Calculated properties

## breaking of the Mo-O bond in a cluster model of MoO3, MoO2(OH)-OMoO2OH, on reaction with H2PO4⁻ in the aqueous phase, extra explicit waters: 3, etchant: 1 M, path: new group binds to the metal first
LC-ωPBE-D3(BJ)/SMD//B3LYP-D4 results
remark: this method missed its lab check; includes the metal's uptake of water; the metal may hold too few waters; forms with a further bridge, which can be much lower, were left out
Gibbs energy of the reactant complex relative to the separated reactants (25 °C): -34.5 kJ/mol
Gibbs energy of the first transition state relative to the separated reactants (Mo-O forms and H transfer, 25 °C): -32.7 kJ/mol
Gibbs energy of the intermediate relative to the separated reactants (with the bond whole and a new group other than water on the metal, 25 °C): -46.3 kJ/mol
Gibbs energy of the product complex relative to the separated reactants (25 °C): -29.9 kJ/mol

## aqueous cleavage of the Si-H bond of Si(OSiH3)(SiH3)(OH)-H (a cluster model of silicon with oxygen) by HF2⁻, 3 additional explicit water molecules, 1 M etchant, associative mechanism
DLPNO-CCSD(T)/CBS//B3LYP-D4 plus ωB97M-V/SMD solvation results
remark: this method missed its lab check
Gibbs energy of the reactant complex relative to the separated reactants (25 °C): 20.8 kJ/mol
Gibbs energy of the first transition state relative to the separated reactants (Si-F forms, 25 °C): 48.2 kJ/mol
Gibbs energy of the intermediate relative to the separated reactants (adduct, 25 °C): 31.0 kJ/mol
Gibbs energy of the second transition state relative to the separated reactants (Si-H breaks and H transfer, 25 °C): 50.2 kJ/mol
Gibbs energy of the product complex relative to the separated reactants (25 °C): -84.7 kJ/mol

## the aqueous cleavage of the Sc-O bond of Sc(OH)F(H2O)-OSc(OH)2(H2O) (a cluster model of Sc2O3) by acid hydrolysis with H3O⁺, 3 further explicit waters, etchant at 1 mol/L, hydrolysis
PBE0-D3(BJ)/SMD//B3LYP-D4 results
remark: this method missed its lab check; includes the metal's uptake of water; the metal may hold too few waters; forms with a further bridge, which can be much lower, were left out
Gibbs energy of the reactant complex relative to the separated reactants (25 °C): -95.4 kJ/mol
Gibbs energy of the transition state relative to the separated reactants (Sc-O breaks, 25 °C): -45.3 kJ/mol
Gibbs energy of the product complex relative to the separated reactants (25 °C): -59.2 kJ/mol

## wet-chemical oxidation by aqueous HO2⁻ of the Si-Si bond of SiF2-Si on a Si(100)-like edge of a 10-atom Si cage cluster passivated with H, 3 more waters included explicitly, 1 mol dm⁻³ etchant, oxidation proceeds stepwise
PBE0-D3(BJ)/SMD//B3LYP-D4 results
remark: this method missed its lab check
Gibbs energy of the reactant complex relative to the separated reactants (25 °C): 36.3 kJ/mol
Gibbs energy of the intermediate relative to the separated reactants (adduct, 25 °C): -33.8 kJ/mol
Gibbs energy of the second transition state relative to the separated reactants (Si-O forms, Si-Si breaks, O-O breaks and H transfer, 25 °C): -25.0 kJ/mol
Gibbs energy of the product complex relative to the separated reactants (25 °C): -538.4 kJ/mol

## aqueous cleavage of the Si-O bond of Si(OH)-O at a corner of the cage Si4O6, whose other corners bear H (a cluster model of SiO2) by HF with H3O⁺, 3 additional explicit water molecules, 1 M preassociated etchant, associative pathway
PBE0-D3(BJ)/SMD//B3LYP-D4 results
remark: this method missed its lab check
Gibbs energy of the reactant complex relative to the separated reactants (25 °C): 29.6 kJ/mol
Gibbs energy of the first transition state relative to the separated reactants (Si-F forms and H transfer, 25 °C): 50.0 kJ/mol
Gibbs energy of the intermediate relative to the separated reactants (adduct, 25 °C): 42.4 kJ/mol
Gibbs energy of the second transition state relative to the separated reactants (Si-O breaks and H transfer, 25 °C): 41.9 kJ/mol
Gibbs energy of the product complex relative to the separated reactants (25 °C): -60.8 kJ/mol

## the aqueous oxidation of the Si-Si bond of SiH-Si across the dimer of a nine-atom cage cut from Si(100) and capped with H (a cluster model of silicon) by H2O2, 3 further explicit waters, etchant at 1 mol/L, multistep oxidation
r²SCAN-D4/SMD//B3LYP-D4 results
remark: this method missed its lab check
Gibbs energy of the reactant complex relative to the separated reactants (25 °C): 25.9 kJ/mol
Gibbs energy of the intermediate relative to the separated reactants (with the bond whole, 25 °C): 93.2 kJ/mol
Gibbs energy of the second transition state relative to the separated reactants (Si-O forms, Si-Si breaks and O-O breaks, 25 °C): 90.4 kJ/mol
Gibbs energy of the product complex relative to the separated reactants (25 °C): -439.1 kJ/mol

## aqueous cleavage of the Si-Si bond of Si(OH)-Si under the dimer of a nine-atom cage cut from Si(100) and capped with H (a cluster model of silicon) by water, model with 3 extra explicit waters, reacting directly in pure water without forming an adduct
PBE0-D3(BJ)/SMD//B3LYP-D4 results
remark: this method missed its lab check
Gibbs energy of the reactant complex relative to the separated reactants (25 °C): 9.2 kJ/mol
Gibbs energy of the first transition state relative to the separated reactants (Si-O forms, Si-Si breaks and H transfer, 25 °C): 90.3 kJ/mol
Gibbs energy of the intermediate relative to the separated reactants (with the bond broken and a new group on the center, 25 °C): 80.0 kJ/mol
Gibbs energy of the second transition state relative to the separated reactants (2 H transfers, 25 °C): 78.1 kJ/mol
Gibbs energy of the product complex relative to the separated reactants (25 °C): -55.4 kJ/mol

## F⁻-induced Sc–O bond scission in the Sc2O3 model cluster Sc(OH)2(H2O)-OSc(OH)2(H2O) in water, extra explicit waters: 3, etchant: 1 M, path: new group binds to the metal first
r²SCAN-D4/SMD//B3LYP-D4 results
remark: this method missed its lab check; includes the metal's uptake of water; the metal may hold too few waters; forms with a further bridge, which can be much lower, were left out
Gibbs energy of the reactant complex relative to the separated reactants (25 °C): -47.4 kJ/mol
Gibbs energy of the first transition state relative to the separated reactants (Sc-F forms, 25 °C): -12.6 kJ/mol
Gibbs energy of the intermediate relative to the separated reactants (with the bond whole and a new group other than water on the metal, 25 °C): -83.3 kJ/mol
Gibbs energy of the second transition state relative to the separated reactants (Sc-O breaks, 25 °C): -43.7 kJ/mol
Gibbs energy of the product complex relative to the separated reactants (25 °C): -46.7 kJ/mol

## B-O bond cleavage in BF2-OSi(OH)3 (a borosilicate glass cluster model) by F⁻ in aqueous solution, 3 additional explicit water molecules, 1 M etchant, associative mechanism
r²SCAN-D4/SMD//B3LYP-D4 results
remark: this method missed its lab check
Gibbs energy of the reactant complex relative to the separated reactants (25 °C): 6.8 kJ/mol
Gibbs energy of the first intermediate relative to the separated reactants (adduct, 25 °C): -57.2 kJ/mol
Gibbs energy of the second transition state relative to the separated reactants (H transfer, 25 °C): 17.6 kJ/mol
Gibbs energy of the second intermediate relative to the separated reactants (adduct, 25 °C): -10.0 kJ/mol
Gibbs energy of the third transition state relative to the separated reactants (B-F forms and B-O breaks, 25 °C): 50.9 kJ/mol
Gibbs energy of the product complex relative to the separated reactants (25 °C): -73.3 kJ/mol

## the aqueous cleavage of the Si-O bond of Si(OH)3-OH by HF2⁻ with NH4⁺, 3 further explicit waters, etchant at 1 mol/L, its parts already together, associative path
r²SCAN-D4/SMD//B3LYP-D4 results
remark: this method missed its lab check
Gibbs energy of the reactant complex relative to the separated reactants (25 °C): 2.7 kJ/mol
Gibbs energy of the first transition state relative to the separated reactants (Si-F forms and H transfer, 25 °C): 40.8 kJ/mol
Gibbs energy of the first intermediate relative to the separated reactants (adduct, 25 °C): 25.9 kJ/mol
Gibbs energy of the second intermediate relative to the separated reactants (adduct, 25 °C): 20.9 kJ/mol
Gibbs energy of the third transition state relative to the separated reactants (Si-O breaks, 25 °C): 22.3 kJ/mol
Gibbs energy of the product complex relative to the separated reactants (25 °C): -7.8 kJ/mol

## aqueous oxidation of the Si-Si bond of SiH2(OH)-Si(SiH3)2GeH3 (a cluster model of SiGe) by peracetic acid, 3 more waters included explicitly, 1 mol dm⁻³ etchant, oxidation proceeds stepwise
ωB97M-V/SMD//B3LYP-D4 results
remark: this method missed its lab check
Gibbs energy of the reactant complex relative to the separated reactants (25 °C): 18.9 kJ/mol
Gibbs energy of the first transition state relative to the separated reactants (Si-O forms and H transfer, 25 °C): 78.2 kJ/mol
Gibbs energy of the intermediate relative to the separated reactants (adduct, 25 °C): 67.3 kJ/mol
Gibbs energy of the second transition state relative to the separated reactants (Si-O forms, Si-Si breaks and O-O breaks, 25 °C): 79.4 kJ/mol
Gibbs energy of the product complex relative to the separated reactants (25 °C): -487.7 kJ/mol

## Si nitride Si-N bond cleavage by HF2⁻ (Si(NH2)3-NHSi(NH2)3 cluster, aqueous phase), 3 additional explicit water molecules, 1 M etchant, associative mechanism
ωB97M-V/SMD//B3LYP-D4 results
remark: this method missed its lab check
Gibbs energy of the reactant complex relative to the separated reactants (25 °C): 13.0 kJ/mol
Gibbs energy of the first transition state relative to the separated reactants (Si-F forms, 25 °C): 25.8 kJ/mol
Gibbs energy of the first intermediate relative to the separated reactants (adduct, 25 °C): -27.6 kJ/mol
Gibbs energy of the second intermediate relative to the separated reactants (adduct, 25 °C): 25.8 kJ/mol
Gibbs energy of the third transition state relative to the separated reactants (H transfer, 25 °C): 28.8 kJ/mol
Gibbs energy of the third intermediate relative to the separated reactants (adduct, 25 °C): -0.6 kJ/mol

## the aqueous cleavage of the Si-O bond of Si(OH)3-OAl(OH)3⁻ (a cluster model of a silicate of Al) by HF, 3 further explicit waters, etchant at 1 mol/L, associative path
ωB97M-V/C-PCM//B3LYP-D4 results
remark: this method missed its lab check; includes the metal's uptake of water; the metal may hold too few waters; forms with a further bridge, which can be much lower, were left out
Gibbs energy of the reactant complex relative to the separated reactants (25 °C): -7.4 kJ/mol
Gibbs energy of the first transition state relative to the separated reactants (Si-F forms, 25 °C): 39.9 kJ/mol
Gibbs energy of the first intermediate relative to the separated reactants (adduct, 25 °C): 36.0 kJ/mol
Gibbs energy of the second transition state relative to the separated reactants (2 H transfers, 25 °C): 58.9 kJ/mol
Gibbs energy of the second intermediate relative to the separated reactants (adduct, 25 °C): 9.3 kJ/mol
Gibbs energy of the third transition state relative to the separated reactants (Si-O breaks, 25 °C): 12.1 kJ/mol

## splitting of the silicon–nitrogen bond of Si(OH)2-NH in the Si(OH)2NH(SiH2NH)2 ring, a molecular model of silicon nitride, through H3O⁺-mediated acid hydrolysis in water, 3 additional explicit water molecules, 1 M etchant, associative mechanism
ωB97M-V/C-PCM//B3LYP-D4 results
remark: this method missed its lab check
Gibbs energy of the reactant complex relative to the separated reactants (25 °C): 8.4 kJ/mol
Gibbs energy of the first transition state relative to the separated reactants (Si-O forms, 25 °C): 24.8 kJ/mol
Gibbs energy of the first intermediate relative to the separated reactants (adduct, 25 °C): 18.0 kJ/mol
Gibbs energy of the second intermediate relative to the separated reactants (adduct, 25 °C): 44.4 kJ/mol
Gibbs energy of the product complex relative to the separated reactants (25 °C): -55.2 kJ/mol

## breaking of the In-O bond in a cluster model of In2O3, InF2(H2O)-OIn(OH)2(H2O), on reaction with HF2⁻ in the aqueous phase, extra explicit waters: 3, etchant: 1 M, path: new group binds to the metal first
PBE0-D3(BJ)/SMD//B3LYP-D4 results
remark: this method missed its lab check; includes the metal's uptake of water; the metal may hold too few waters; forms with a further bridge, which can be much lower, were left out
Gibbs energy of the reactant complex relative to the separated reactants (25 °C): -49.3 kJ/mol
Gibbs energy of the first transition state relative to the separated reactants (In-F forms, 25 °C): -32.7 kJ/mol
Gibbs energy of the first intermediate relative to the separated reactants (with the bond whole and a new group other than water on the metal, 25 °C): -77.2 kJ/mol
Gibbs energy of the second transition state relative to the separated reactants (In-F forms, 25 °C): -40.7 kJ/mol
Gibbs energy of the second intermediate relative to the separated reactants (with the bond whole and a new group other than water on the metal, 25 °C): -81.1 kJ/mol
Gibbs energy of the third transition state relative to the separated reactants (In-O breaks, 25 °C): -36.2 kJ/mol

## aqueous oxidation of the Si-Sb bond of SiH2(OH)-SbH2 (a cluster model of antimony-doped silicon) by peracetic acid, 3 more waters included explicitly, 1 mol dm⁻³ etchant, oxidation proceeds stepwise
r²SCAN-D4/SMD//B3LYP-D4 results
remark: this method missed its lab check
Gibbs energy of the reactant complex relative to the separated reactants (25 °C): 16.3 kJ/mol
Gibbs energy of the first transition state relative to the separated reactants (Sb-O forms and O-O breaks, 25 °C): 44.2 kJ/mol
Gibbs energy of the first intermediate relative to the separated reactants (with the bond whole after the oxidant has split, 25 °C): -231.0 kJ/mol
Gibbs energy of the second intermediate relative to the separated reactants (with the bond whole after the oxidant has split, 25 °C): -227.0 kJ/mol
Gibbs energy of the third transition state relative to the separated reactants (Si-O forms and Si-Sb breaks, 25 °C): -170.0 kJ/mol
Gibbs energy of the product complex relative to the separated reactants (25 °C): -397.2 kJ/mol

## the aqueous cleavage of the Si-H bond of SiH3-H by OH⁻, 3 further explicit waters, etchant at 1 mol/L, associative path
DLPNO-CCSD(T)/CBS//B3LYP-D4 plus ωB97M-V/SMD solvation results
remark: this method missed its lab check
Gibbs energy of the reactant complex relative to the separated reactants (25 °C): 28.5 kJ/mol
Gibbs energy of the first transition state relative to the separated reactants (Si-O forms, 25 °C): 55.4 kJ/mol
Gibbs energy of the first intermediate relative to the separated reactants (adduct, 25 °C): 39.7 kJ/mol
Gibbs energy of the second transition state relative to the separated reactants (Si-H breaks, 25 °C): 73.6 kJ/mol
Gibbs energy of the second intermediate relative to the separated reactants (with the bond broken and a new group on the center, 25 °C): 50.3 kJ/mol
Gibbs energy of the third transition state relative to the separated reactants (H transfer, 25 °C): 54.6 kJ/mol

## Ge–Si bond-breaking step in the wet etching of SiGe (modeled by the GeH2(SiH3)-SiH3 cluster) by aqueous HF with acetic acid, 1 M pre-complexed etchant, +3 explicit H2O, direct reaction, no adduct formed
r²SCAN-D4/SMD//B3LYP-D4 results
remark: this method missed its lab check
Gibbs energy of the reactant complex relative to the separated reactants (25 °C): 27.7 kJ/mol
Gibbs energy of the transition state relative to the separated reactants (Ge-F forms, Ge-Si breaks and 4 H transfers, 25 °C): 161.4 kJ/mol
Gibbs energy of the product complex relative to the separated reactants (25 °C): 28.1 kJ/mol

## the aqueous cleavage of the Si-O bond of SiF3-OB(OH)3⁻ (a cluster model of borosilicate glass) by HF with H3O⁺, 3 further explicit waters, etchant at 1 mol/L, its parts already together, associative path
ωB97M-V/SMD//B3LYP-D4 results
remark: this method missed its lab check
Gibbs energy of the reactant complex relative to the separated reactants (25 °C): -21.5 kJ/mol
Gibbs energy of the first transition state relative to the separated reactants (Si-F forms and H transfer, 25 °C): -1.2 kJ/mol
Gibbs energy of the first intermediate relative to the separated reactants (adduct, 25 °C): -43.5 kJ/mol
Gibbs energy of the second intermediate relative to the separated reactants (adduct, 25 °C): -29.2 kJ/mol
Gibbs energy of the third transition state relative to the separated reactants (Si-O forms, 25 °C): -17.8 kJ/mol
Gibbs energy of the third intermediate relative to the separated reactants (adduct, 25 °C): -49.0 kJ/mol

## HF-induced splitting of Ga(OH)2(H2O)-PH2 (GaP model cluster) at its Ga–P bond under aqueous conditions, extra explicit waters: 2, etchant: 1 M, path: new group binds to the metal first
r²SCAN-D4/SMD//B3LYP-D4 results
remark: this method missed its lab check; includes the metal's uptake of water; the metal may hold too few waters
Gibbs energy of the reactant complex relative to the separated reactants (25 °C): -20.7 kJ/mol
Gibbs energy of the first transition state relative to the separated reactants (Ga-F forms, Ga-O breaks and 2 H transfers, 25 °C): 13.5 kJ/mol
Gibbs energy of the first intermediate relative to the separated reactants (with the bond whole and a new group other than water on the metal, 25 °C): -33.9 kJ/mol
Gibbs energy of the second transition state relative to the separated reactants (H transfer, 25 °C): 20.0 kJ/mol
Gibbs energy of the second intermediate relative to the separated reactants (with the bond whole and a new group other than water on the metal, 25 °C): -19.1 kJ/mol
Gibbs energy of the product complex relative to the separated reactants (25 °C): -32.9 kJ/mol

## aqueous Si–Si bond cleavage in Si(SiH3)(OH)2-SiH3 (a cluster model of silicon) by H2O with the assistance of HF, microsolvated by 3 additional H2O, c(etchant) = 1 mol/L, direct path without an adduct
ωB97M-V/C-PCM//B3LYP-D4 results
remark: this method missed its lab check
Gibbs energy of the reactant complex relative to the separated reactants (25 °C): 30.7 kJ/mol
Gibbs energy of the first transition state relative to the separated reactants (Si-O forms, Si-Si breaks and H transfer, 25 °C): 107.0 kJ/mol
Gibbs energy of the intermediate relative to the separated reactants (with the bond broken and a new group on the center, 25 °C): 110.1 kJ/mol
Gibbs energy of the second transition state relative to the separated reactants (2 H transfers, 25 °C): 112.5 kJ/mol
Gibbs energy of the product complex relative to the separated reactants (25 °C): -87.6 kJ/mol

## the aqueous cleavage of the Si-O bond of SiF3-OSi(CH3)3 (a cluster model of a silylated oxide or low-k film) by H3PO4, 3 further explicit waters, etchant at 1 mol/L, associative path
LC-ωPBE-D3(BJ)/SMD//B3LYP-D4 results
remark: this method missed its lab check
Gibbs energy of the reactant complex relative to the separated reactants (25 °C): 33.2 kJ/mol
Gibbs energy of the first transition state relative to the separated reactants (Si-O forms, 25 °C): 36.8 kJ/mol
Gibbs energy of the first intermediate relative to the separated reactants (adduct, 25 °C): 20.9 kJ/mol
Gibbs energy of the second transition state relative to the separated reactants (Si-O forms, 25 °C): 37.5 kJ/mol
Gibbs energy of the second intermediate relative to the separated reactants (adduct, 25 °C): 23.7 kJ/mol
Gibbs energy of the third intermediate relative to the separated reactants (adduct, 25 °C): 21.5 kJ/mol

## Si–Si bond rupture in aqueous medium with OH⁻ as the etching species (silicon represented by the cluster SiH(OH)2–SiH3), 3 additional explicit water molecules, 1 M etchant, associative mechanism
PBE0-D3(BJ)/SMD//B3LYP-D4 results
remark: this method missed its lab check
Gibbs energy of the reactant complex relative to the separated reactants (25 °C): -13.5 kJ/mol
Gibbs energy of the first transition state relative to the separated reactants (Si-O forms and H transfer, 25 °C): 32.6 kJ/mol
Gibbs energy of the first intermediate relative to the separated reactants (adduct, 25 °C): 8.5 kJ/mol
Gibbs energy of the second transition state relative to the separated reactants (Si-Si breaks, 25 °C): 15.8 kJ/mol
Gibbs energy of the second intermediate relative to the separated reactants (with the bond broken and a new group on the center, 25 °C): -24.3 kJ/mol
Gibbs energy of the third transition state relative to the separated reactants (H transfer, 25 °C): -18.7 kJ/mol

## Si(NHSiH3)2(NH2)-NHSiH3 + H3PO4 reaction in water (Si–N bond breaking, silicon nitride cluster model), 3 additional explicit water molecules, 1 M etchant, associative mechanism
ωB97M-V/SMD//B3LYP-D4 results
remark: this method missed its lab check
Gibbs energy of the reactant complex relative to the separated reactants (25 °C): -10.6 kJ/mol
Gibbs energy of the first transition state relative to the separated reactants (Si-O forms, 25 °C): 19.2 kJ/mol
Gibbs energy of the first intermediate relative to the separated reactants (adduct, 25 °C): -20.0 kJ/mol
Gibbs energy of the second transition state relative to the separated reactants (H transfer, 25 °C): -18.2 kJ/mol
Gibbs energy of the second intermediate relative to the separated reactants (adduct, 25 °C): -19.0 kJ/mol
Gibbs energy of the third transition state relative to the separated reactants (Si-N breaks, 25 °C): -6.0 kJ/mol

## aqueous reaction in which H2O2 oxidizes the germanium cluster model GeH(GeH3)2-H at its Ge–H bond, single-step oxidation in 1 M etchant, 2 extra water molecules treated explicitly
PBE0-D3(BJ)/SMD//B3LYP-D4 results
remark: this method missed its lab check
Gibbs energy of the reactant complex relative to the separated reactants (25 °C): 24.7 kJ/mol
Gibbs energy of the transition state relative to the separated reactants (Ge-O forms, H-O forms, Ge-H breaks, O-O breaks and 3 H transfers, 25 °C): 123.3 kJ/mol
Gibbs energy of the product complex relative to the separated reactants (25 °C): -337.4 kJ/mol

## the aqueous cleavage of the Mo-O bond of MoO2(OH)-OMoO2OH (a cluster model of MoO3) by H2O2 (keeping its O-O bond), 3 further explicit waters, etchant at 1 mol/L, a path on which the metal first binds the new group
ωB97M-V/SMD//B3LYP-D4 results
remark: this method missed its lab check; includes the metal's uptake of water; the metal may hold too few waters; forms with a further bridge, which can be much lower, were left out
Gibbs energy of the reactant complex relative to the separated reactants (25 °C): 13.4 kJ/mol
Gibbs energy of the first intermediate relative to the separated reactants (with the bond whole and a new group other than water on the metal, 25 °C): 27.6 kJ/mol
Gibbs energy of the second intermediate relative to the separated reactants (with the bond whole and a new group other than water on the metal, 25 °C): 33.5 kJ/mol
Gibbs energy of the third transition state relative to the separated reactants (Mo-O breaks, 25 °C): 54.2 kJ/mol
Gibbs energy of the product complex relative to the separated reactants (25 °C): 33.3 kJ/mol

## aqueous cleavage of the Si-C bond of Si(OH)3-CH2OH (a cluster model of a low-k film, as made or after a plasma) by acid hydrolysis with H3O⁺, 3 more waters included explicitly, 1 mol dm⁻³ etchant, proceeds dissociatively
PBE0-D3(BJ)/SMD//B3LYP-D4 results
remark: this method missed its lab check; probably too high, as the hydronium must stay beside the bond
Gibbs energy of the reactant complex relative to the separated reactants (25 °C): 19.0 kJ/mol
Gibbs energy of the first transition state relative to the separated reactants (Si-C breaks and H transfer, 25 °C): 177.0 kJ/mol
Gibbs energy of the intermediate relative to the separated reactants (with the bond broken and nothing in its place, 25 °C): 108.8 kJ/mol
Gibbs energy of the product complex relative to the separated reactants (25 °C): -85.0 kJ/mol

## the aqueous cleavage of the Si-O bond of Si(OSiH3)(OH)2-OSiH3 (a cluster model of SiO2) by water (helped by H2SO4), 3 further explicit waters, etchant at 1 mol/L, its parts already together, associative path
LC-ωPBE-D3(BJ)/SMD//B3LYP-D4 results
remark: this method missed its lab check
Gibbs energy of the reactant complex relative to the separated reactants (25 °C): 20.1 kJ/mol
Gibbs energy of the first transition state relative to the separated reactants (Si-O forms, 25 °C): 70.6 kJ/mol
Gibbs energy of the first intermediate relative to the separated reactants (adduct, 25 °C): 63.7 kJ/mol
Gibbs energy of the second transition state relative to the separated reactants (2 H transfers, 25 °C): 69.0 kJ/mol
Gibbs energy of the second intermediate relative to the separated reactants (adduct, 25 °C): 69.0 kJ/mol
Gibbs energy of the third transition state relative to the separated reactants (Si-O breaks and H transfer, 25 °C): 72.4 kJ/mol

## aqueous cleavage of the Si-B bond of SiH2(OH)-BH3⁻ (a cluster model of boron-doped silicon) by HF2⁻, microsolvated by 3 additional H2O, c(etchant) = 1 mol/L, direct path without an adduct
ωB97M-V/C-PCM//B3LYP-D4 results
remark: this method missed its lab check; continuum solvation is poor at so high a charge
Gibbs energy of the reactant complex relative to the separated reactants (25 °C): 27.4 kJ/mol
Gibbs energy of the first transition state relative to the separated reactants (H transfer, 25 °C): 122.9 kJ/mol
Gibbs energy of the intermediate relative to the separated reactants (with the bond whole, 25 °C): 59.1 kJ/mol
Gibbs energy of the second transition state relative to the separated reactants (Si-F forms and Si-B breaks, 25 °C): 63.1 kJ/mol
Gibbs energy of the product complex relative to the separated reactants (25 °C): -93.0 kJ/mol

## aqueous cleavage of the Si-H bond of Si-H at a corner of a ten-atom cage cut from silicon and capped with H, as on a (111) face (a cluster model of silicon) by HF, microsolvated by 3 additional H2O, c(etchant) = 1 mol/L, direct path without an adduct
r²SCAN-D4/SMD//B3LYP-D4 results
remark: this method missed its lab check
Gibbs energy of the reactant complex relative to the separated reactants (25 °C): 28.4 kJ/mol
Gibbs energy of the transition state relative to the separated reactants (Si-F forms, Si-H breaks and 3 H transfers, 25 °C): 107.4 kJ/mol
Gibbs energy of the product complex relative to the separated reactants (25 °C): -18.3 kJ/mol

## cleavage of the Si–Si bond in the Si cluster model Si(SiH3)(OH)F-SiH3 by HF in water, 3 additional explicit water molecules, 1 M etchant, associative mechanism
ωB97M-V/SMD//B3LYP-D4 results
remark: this method missed its lab check
Gibbs energy of the reactant complex relative to the separated reactants (25 °C): 19.9 kJ/mol
Gibbs energy of the first transition state relative to the separated reactants (Si-F forms and 2 H transfers, 25 °C): 31.7 kJ/mol
Gibbs energy of the first intermediate relative to the separated reactants (adduct, 25 °C): 23.2 kJ/mol
Gibbs energy of the second transition state relative to the separated reactants (Si-Si breaks, 25 °C): 74.7 kJ/mol
Gibbs energy of the second intermediate relative to the separated reactants (with the bond broken and a new group on the center, 25 °C): 61.2 kJ/mol
Gibbs energy of the product complex relative to the separated reactants (25 °C): -110.6 kJ/mol

## the aqueous cleavage of the Sb-O bond of Sb(OH)2-OSb(OH)2 (a cluster model of the native oxide of a III-V compound of Sb) by HF, 3 further explicit waters, etchant at 1 mol/L, associative path
ωB97M-V/C-PCM//B3LYP-D4 results
remark: this method missed its lab check
Gibbs energy of the reactant complex relative to the separated reactants (25 °C): 20.8 kJ/mol
Gibbs energy of the first intermediate relative to the separated reactants (adduct, 25 °C): 25.3 kJ/mol
Gibbs energy of the second transition state relative to the separated reactants (2 H transfers, 25 °C): 30.6 kJ/mol
Gibbs energy of the second intermediate relative to the separated reactants (adduct, 25 °C): -2.7 kJ/mol
Gibbs energy of the product complex relative to the separated reactants (25 °C): 6.7 kJ/mol